CuBSSe (space group Cc, no. 9)
functional: PET-OMAD-S (machine-learned potential)
ΔH_f: -0.28 eV/atom

RhPd₄Ni₄ (space group I4/mmm, no. 139)
functional: PBEsol
length of lattice vector a: 7.932 Å
cell length c: 3.658 Å
ρ: 11.02 g/cc
mean nearest-neighbour distance: 2.581 Å
minimum nearest-neighbour distance: 2.580 Å

Pt₈Ge(100) surface (space group I4/mmm, no. 139), film thickness 8.3 Å
functional: r²SCAN
surface energy γ: 1.63 J/m²

Na₂LiCoH₆(112̄0) surface (space group P3̄m1, no. 164), film thickness 5.0 Å
functional: HSE06
surface energy γ: 0.36 J/m²